First-principles data

crystal & case & method & remark & result \\
\hline
wz-GaN with a cation-site Gd concentration of 8.33% & (0001) film at 0% biaxial strain, one quasi-random Ga44Gd4N48 cell, single domain & r2SCAN meta-GGA & the same calculation in r2SCAN+rVV10 missed its lab check & d$_{33}$,f along the film normal 2.94 pm/V \\
aluminum-doped HfO$_{2}$ in the polar Pca2_1 phase, Al on 12.5% of cation sites with compensating V_O on 3.12% of O sites & (001) film at 0% biaxial strain, one quasi-random Hf28Al4O62 cell, single domain, axis 1 the long one and 3 along the polarization as counted from fluorite & r²SCAN+rVV10 & not checked against measurements; a more distorted form of the stress-free polar phase is lower & d$_{33}$,f along the film normal -7.13 pm/V \\
hafnium-doped wurtzite Al$_{0.75}$Sc$_{0.25}$N (6.25% of the cation sites) with 2.08% compensating cation vacancies & (0001) film at 0% biaxial strain, one quasi-random Al32Sc12Hf3N48 cell, single domain & DFT-LDA & the same calculation in r2SCAN+rVV10 missed its lab check & d$_{33}$,f along the film normal 15.19 pm/V \\
wz-Al$_{0.75}$Sc$_{0.25}$N with a cation-site B concentration of 8.33% & (0001) film at 0% biaxial strain, one quasi-random Al32Sc12B4N48 cell, single domain & DFT (PBEsol) & the same calculation in r2SCAN+rVV10 missed its lab check & d$_{33}$,f along the film normal 10.82 pm/V \\
wurtzite GaN with Ca on 16.7% of the cation sites and Hf on 16.7% of the cation sites & (0001) film at -2% biaxial strain, one quasi-random Ga32Ca8Hf8N48 cell, single domain & DFT-LDA & the same calculation in r2SCAN+rVV10 missed its lab check & d$_{33}$,f along the film normal 3.45 pm/V \\
calcium-doped ZrO$_{2}$ in the polar Pca2_1 phase, Ca on 3.12% of cation sites with compensating V_O on 1.56% of O sites & (111) film at +1% biaxial strain, one quasi-random Zr31CaO63 cell, single domain, axis 1 the long one and 3 along the polarization as counted from fluorite & r2SCAN meta-GGA & not checked against measurements & d$_{33}$,f along the film normal -1.62 pm/V \\
Ge-doped polar orthorhombic Hf$_{0.5}$Zr$_{0.5}$O$_{2}$ (Pca2₁) with Ge on 6.25% of cation sites & (111) film at 0% biaxial strain, one quasi-random Hf15Zr15Ge2O64 cell, single domain, axis 1 the long one and 3 along the polarization as counted from fluorite & r2SCAN meta-GGA & not checked against measurements & d$_{33}$,f along the film normal -5.11 pm/V \\
gadolinium-doped HfO$_{2}$ in the polar Pca2_1 phase, Gd on 6.25% of cation sites with compensating V_O on 1.56% of O sites & (111) film at -3% biaxial strain, one quasi-random Hf30Gd2O63 cell, single domain, axis 1 the long one and 3 along the polarization as counted from fluorite & DFT (PBEsol) & not checked against measurements & d$_{33}$,f along the film normal -4.37 pm/V \\
substoichiometric polar Pca2_1 ZrO$_{2}$ with uncompensated oxygen vacancies occupying 1.56% of the O sublattice & (111) film at -2% biaxial strain, Zr32O63 cell, single domain, axis 1 the long one and 3 along the polarization as counted from fluorite & DFT (PBEsol) & not checked against measurements & d$_{33}$,f along the film normal -3.38 pm/V \\
Mg and Si co-doped wurtzite AlN (8.33% and 8.33% of cation sites, respectively) & (0001) film at -2% biaxial strain, one quasi-random Al40Mg4Si4N48 cell, single domain & r²SCAN+rVV10 & this method missed its lab check & d$_{33}$,f along the film normal 2.72 pm/V \\
polar orthorhombic (Pca21) Hf0.5Zr0.5O2 & (111) film at +1% biaxial strain, one quasi-random Hf16Zr16O64 cell, single domain, axis 1 the long one and 3 along the polarization as counted from fluorite & DFT (PBEsol) & not checked against measurements & d$_{33}$,f along the film normal -1.64 pm/V \\
wz-AlN with a cation-site Gd concentration of 33.3% & (0001) film at -1% biaxial strain, one quasi-random Al32Gd16N48 cell, single domain & DFT-LDA & the same calculation in r2SCAN+rVV10 missed its lab check & d$_{33}$,f along the film normal 7.18 pm/V \\
barium-doped HfO$_{2}$ in the polar Pca2_1 phase, Ba on 3.12% of cation sites with compensating V_O on 1.56% of O sites & (111) film at 0% biaxial strain, one quasi-random Hf31BaO63 cell, single domain, axis 1 the long one and 3 along the polarization as counted from fluorite & r²SCAN+rVV10 & not checked against measurements & d$_{33}$,f along the film normal -2.27 pm/V \\
polar orthorhombic (Pca21) ZrO2 with Ba on 6.25% of the cation sites and W on 6.25% of the cation sites & stress-free, one quasi-random Zr28Ba2W2O64 cell, single domain, axis 1 the long one and 3 along the polarization as counted from fluorite & HSE06 hybrid DFT & not checked against measurements; the polar phase is strongly distorted; functionals disagree widely & film piezoelectric modulus d33,f under substrate clamping, along c -12.41 pm/V \\
polar Pca2₁ orthorhombic ZrO$_{2}$ & (001) film at +3% biaxial strain, single domain, axis 1 the long one and 3 along the polarization as counted from fluorite & r²SCAN+rVV10 & not checked against measurements & d$_{33}$,f along the film normal -7.84 pm/V \\
polar orthorhombic (Pca21) ZrO2 with Gd on 12.5% of the cation sites and compensating vacancies on 3.12% of the O sites & (111) film at +2% biaxial strain, one quasi-random Zr28Gd4O62 cell, single domain, axis 1 the long one and 3 along the polarization as counted from fluorite & r²SCAN+rVV10 & not checked against measurements; the polar phase is strongly distorted; a more distorted form of the stress-free polar phase is lower; functionals disagree widely & d$_{33}$,f along the film normal 9.76 pm/V \\
yttrium-doped HfO$_{2}$ in the polar Pca2_1 phase, Y on 6.25% of cation sites with compensating V_O on 1.56% of O sites & (111) film at -1% biaxial strain, one quasi-random Hf30Y2O63 cell, single domain, axis 1 the long one and 3 along the polarization as counted from fluorite & DFT-LDA & not checked against measurements & d$_{33}$,f along the film normal -1.91 pm/V \\
Mg and Ti co-doped wurtzite AlN (8.33% and 8.33% of cation sites, respectively) & (0001) film at +1% biaxial strain, one quasi-random Al40Mg4Ti4N48 cell, single domain & r²SCAN+rVV10 & this method missed its lab check & d$_{33}$,f along the film normal 7.38 pm/V \\
wz-GaN with a cation-site In concentration of 33.3% & (0001) film at +1% biaxial strain, one quasi-random Ga32In16N48 cell, single domain & r2SCAN meta-GGA & the same calculation in r2SCAN+rVV10 missed its lab check & d$_{33}$,f along the film normal 3.44 pm/V \\
Ti-doped polar orthorhombic HfO$_{2}$ (Pca2₁) with Ti on 6.25% of cation sites & (001) film at -2% biaxial strain, one quasi-random Hf30Ti2O64 cell, single domain, axis 1 the long one and 3 along the polarization as counted from fluorite & DFT-LDA & not checked against measurements & d$_{33}$,f along the film normal -1.96 pm/V \\
scandium-doped Hf$_{0.5}$Zr$_{0.5}$O$_{2}$ in the polar Pca2_1 phase, Sc on 12.5% of cation sites with compensating V_O on 3.12% of O sites & (001) film at -2% biaxial strain, one quasi-random Hf14Zr14Sc4O62 cell, single domain, axis 1 the long one and 3 along the polarization as counted from fluorite & r²SCAN+rVV10 & not checked against measurements; the polar phase is strongly distorted; functionals disagree widely & d$_{33}$,f along the film normal 2.14 pm/V \\
wurtzite GaN & (0001) film at +1% biaxial strain, single domain & DFT-LDA & not checked against measurements & d$_{33}$,f along the film normal 2.37 pm/V \\
gallium-doped ZrO$_{2}$ in the polar Pca2_1 phase, Ga on 12.5% of cation sites with compensating V_O on 3.12% of O sites & (001) film at 0% biaxial strain, one quasi-random Zr28Ga4O62 cell, single domain, axis 1 the long one and 3 along the polarization as counted from fluorite & DFT (PBEsol) & not checked against measurements; the polar phase is strongly distorted & d$_{33}$,f along the film normal -3.06 pm/V \\
wz-GaN with a cation-site La concentration of 41.7% & stress-free, one quasi-random Ga28La20N48 cell, single domain & r²SCAN+rVV10 & this method missed its lab check & film piezoelectric modulus d33,f under substrate clamping, along c 7.02 pm/V \\
wurtzite AlN with Sc on 50% of the cation sites & (0001) film at +1% biaxial strain, one quasi-random Al24Sc24N48 cell, single domain & r2SCAN meta-GGA & not checked against measurements & d$_{33}$,f along the film normal 35.22 pm/V \\
neodymium-doped HfO$_{2}$ in the polar Pca2_1 phase, Nd on 6.25% of cation sites with compensating V_O on 1.56% of O sites & (111) film at -2% biaxial strain, one quasi-random Hf30Nd2O63 cell, single domain, axis 1 the long one and 3 along the polarization as counted from fluorite & DFT (PBEsol) & not checked against measurements & d$_{33}$,f along the film normal -3.87 pm/V \\
Zn and Ti co-doped wurtzite AlN (8.33% and 8.33% of cation sites, respectively) & (0001) film at +3% biaxial strain, one quasi-random Al40Zn4Ti4N48 cell, single domain & r²SCAN+rVV10 & this method missed its lab check & d$_{33}$,f along the film normal 10.46 pm/V \\
wurtzite AlN with Ca on 8.33% of the cation sites and Zr on 8.33% of the cation sites & (0001) film at +3% biaxial strain, one quasi-random Al40Ca4Zr4N48 cell, single domain & DFT (PBEsol) & the same calculation in r2SCAN+rVV10 missed its lab check & d$_{33}$,f along the film normal 14.12 pm/V \\
wz-GaN with a cation-site In concentration of 8.33% & (0001) film at -1% biaxial strain, one quasi-random Ga44In4N48 cell, single domain & DFT (PBEsol) & the same calculation in r2SCAN+rVV10 missed its lab check & d$_{33}$,f along the film normal 1.79 pm/V \\
wz-GaN with a cation-site B concentration of 4.17% & (0001) film at +3% biaxial strain, one quasi-random Ga46B2N48 cell, single domain & r²SCAN+rVV10 & this method missed its lab check & d$_{33}$,f along the film normal 3.18 pm/V \\
Ge-doped polar orthorhombic ZrO$_{2}$ (Pca2₁) with Ge on 9.38% of cation sites & stress-free, one quasi-random Zr29Ge3O64 cell, single domain, axis 1 the long one and 3 along the polarization as counted from fluorite & r2SCAN meta-GGA & not checked against measurements; the polar phase is strongly distorted & film piezoelectric modulus d33,f under substrate clamping, along c -7.66 pm/V \\
Pca2_1 ZrO$_{2}$ with 12.5 cat.% La clustered on adjacent cation sites and compensating V_O on 3.12% of O sites & stress-free, Zr28La4O62 cell, single domain, axis 1 the long one and 3 along the polarization as counted from fluorite & r²SCAN+rVV10 & not checked against measurements; the polar phase is strongly distorted & film piezoelectric modulus d33,f under substrate clamping, along c 7.93 pm/V \\